DFT results

formula, symmetry, method, V/N [Å³ per atom]
NiCoAl5, P4/mmm, DFT-r2SCAN, 14